Within DFT (PBEsol), a neutral missing C atom (VC) in tantalum monocarbide (TaC) (P63/mmc) (36-atom host supercell) is found to have a density of states within about 0.4 eV of the Fermi level of 0.478 states/eV per atom.

Within HSE06 hybrid DFT, a neutral Zn antisite on the Mg site (ZnMg) (next to 1 Ga, 10 Mg and 1 Zn) in Mg14ZnGa (P-6m2) (48-atom host supercell) is found to have a density of states within about 0.4 eV of the Fermi level of 0.322 states/eV per atom.

CaCuIn2 (Cmcm) was studied in AM05, where its density of states within about 0.4 eV of the Fermi level equals 0.336 states/eV per atom.

Sr2Cu4InGe3 (P-4m2) was studied in OFR2, where its density of states within about 0.4 eV of the Fermi level equals 0.434 states/eV per atom.

Cu2NiZnTe4 (I-42m) was studied in HSE06 hybrid DFT (remark: doubtful: it relaxed to a cell whose proportions differ from the given one's by over 8%), where its density of states within about 0.4 eV of the Fermi level equals 0.495 states/eV per atom.

Substitutional Li on the Zn site (LiZn) (8-fold site) in ordered Pd2ZnSn0.5Ge0.5 (P4/mmm) (1 out of 8) was studied in DFT (PBEsol), where its density of states within about 0.4 eV of the Fermi level equals 0.396 states/eV per atom.

A neutral Pd vacancy in FePd2Cu (P4/mmm) (32-atom cell) was studied in DFT (PBEsol), where its density of states within about 0.4 eV of the Fermi level equals 0.741 states/eV per atom, its spin polarisation near the Fermi level equals -45.74 %, its net spin moment of the cell equals 27.84 μB and its largest spin moment on one atom equals 3.049 μB.

A neutral Ir antisite on the Si site (IrSi) in TaIrSi (Pnma) (24-atom host supercell) was studied in HSE06 hybrid DFT, where its density of states within about 0.4 eV of the Fermi level equals 0.255 states/eV per atom.

Within DFT (PBEsol), Sr2PdZn3Ga4 (C222) is found to have a density of states within about 0.4 eV of the Fermi level of 0.421 states/eV per atom.

A neutral Nb antisite on the As site (NbAs) in Nb5SiAs2 (C2/c) (32-atom host supercell) was studied in HSE06 hybrid DFT, where its density of states within about 0.4 eV of the Fermi level equals 0.416 states/eV per atom.

Within r²SCAN+rVV10, CoNi3Pt4Se16 (P1) is found to have a density of states within about 0.4 eV of the Fermi level of 0.301 states/eV per atom and an energy of mixing from CoPtSe4 and NiPtSe4 in the P1 structure of -6.471 meV/atom.

A neutral N vacancy (site 2 of 4) in Ga3AlN2Sb2 (P1) (32-atom cell) was studied in SCAN+rVV10, where its density of states within about 0.4 eV of the Fermi level equals 0.205 states/eV per atom.

Mn substituting for Cu (site 1 of 2) in YbCu2 (P63/mmc) (1 in 24) was studied in r2SCAN meta-GGA (remark: doubtful: the average over energy may be far from the value at the Fermi level itself, and can even change the other way), where its density of states within about 0.4 eV of the Fermi level equals 2.663 states/eV per atom and its spin polarisation near the Fermi level equals -7.10 %.

Within r2SCAN meta-GGA, substitutional Fe on the Mn site (FeMn) in MgMnRh2 (P4/mmm) (1 out of 8) is found to have a density of states within about 0.4 eV of the Fermi level of 0.631 states/eV per atom, a spin polarisation near the Fermi level of -4.16 %, a net spin moment of the cell of 0.841 μB and a largest spin moment on one atom of 3.968 μB.

Within r2SCAN meta-GGA, Ta8Ag3Au (P1) is found to have a density of states within about 0.4 eV of the Fermi level of 0.771 states/eV per atom and an energy of mixing from Ta2Au and Ta2Ag in the C2/m structure of -1.778 meV/atom.

Substitutional Bi on the Sn site (BiSn) in hexagonal Ni3Sn (1 out of 6) was studied in revTPSS (remark: doubtful: the average over energy may be far from the value at the Fermi level itself, and can even change the other way), where its density of states within about 0.4 eV of the Fermi level equals 0.826 states/eV per atom.

A neutral missing Si atom (Va_Si) (next to 8 Mo and 2 Si) in NbVMo8Si6 (C2) (32-atom host supercell) was studied in DFT (PBEsol), where its density of states within about 0.4 eV of the Fermi level equals 0.668 states/eV per atom.

Within DFT (PBEsol), TiCo7 (Fm-3m) is found to have a density of states within about 0.4 eV of the Fermi level of 1.261 states/eV per atom, a spin polarisation near the Fermi level of -35.92 % and a largest spin moment on one atom of 1.444 μB.

Within r2SCAN meta-GGA, LuCu2O4 (I41/a) is found to have a density of states within about 0.4 eV of the Fermi level of 0.245 states/eV per atom, a spin polarisation near the Fermi level of 88.50 % and a largest spin moment on one atom of 0.321 μB.

A neutral interstitial C atom (C_i) in Mg4SnSb (P4/mmm) (48-atom host supercell) was studied in r2SCAN meta-GGA, where its density of states within about 0.4 eV of the Fermi level equals 0.332 states/eV per atom.

B substituting for C (next to 6 Nb) in TiNbCAs (P-3m1) (1 in 8) was studied in HSE06 hybrid DFT, where its density of states within about 0.4 eV of the Fermi level equals 0.213 states/eV per atom.

Ge4Si11C (Pm) was studied in r2SCAN meta-GGA, where its density of states within about 0.4 eV of the Fermi level equals 0.055 states/eV per atom.

Within r2SCAN meta-GGA, a neutral As-on-Au antisite in SrAuAs (P-6m2) (24-atom cell) is found to have a density of states within about 0.4 eV of the Fermi level of 0.188 states/eV per atom.

A neutral Sc antisite on the Ru site (ScRu) in Sc3Ru3Ge2Si (P-62m) (27-atom host supercell) was studied in DFT (PBEsol), where its density of states within about 0.4 eV of the Fermi level equals 0.427 states/eV per atom.